Calculated properties

At the r2SCAN level, La3Sn2Si (Cmcm) shows a volume per atom of 30.2 Å³ per atom.
According to PBE, double perovskite La$_{2}$MgZrO$_{6}$ has a volume per atom of 13.5 Å³ per atom.
According to HSEsol, Li2CdAl2Te5 (Cm) has a volume per atom of 30.0 Å³ per atom.
According to r2SCAN, BaPt$_{2}$O$_{4}$ (#2) has a volume per atom of 14.4 Å³ per atom.
At the r2SCAN level, NaNbN$_{2}$ (#141) shows a volume per atom of 11.1 Å³ per atom.
At the r2SCAN+U level, Na4MnOF4 (P4/nmm) shows a volume per atom of 11.8 Å³ per atom.
At the r2SCAN+rVV10 level, Rb$_{5}$Sc$_{3}$Mo$_{2}$S$_{10}$ (#12) shows a volume per atom of 23.1 Å³ per atom.
According to r2SCAN, Y2Ir3Ga3 (Im-3m) (no spin) has a volume per atom of 19.3 Å³ per atom.
According to r2SCAN, Fe5Co4Sn (R-3m) has a volume per atom of 12.4 Å³ per atom.
At the r2SCAN+rVV10 level, MgBe$_{2}$As$_{2}$ (#164) shows a volume per atom of 15.8 Å³ per atom.
According to PBE, Tl$_{3}$Ag$_{5}$Se$_{4}$ (#6) has a volume per atom of 25.8 Å³ per atom.
According to PBE, TiCrGe (#189) (no spin) has a volume per atom of 14.4 Å³ per atom.